Calculated properties

Sb2PTe3 in No. 8 (+1% [001] uniaxial strain) was studied in HSE06+D3(BJ), where its calculated band gap equals 0.00 eV.
Ru2Co4PtGeSi4 in I4mm was studied in PBEsol, where its net moment equals 0.14 μB/atom.
C20H28Br2O4 in No. 14 was studied in HSE06+D3, where its calculated band gap equals 5.03 eV.
Within EAM (force field), intermetallic Fe5Co4Ni in No. 123 is found to have a volume of 11.4 Å³/atom.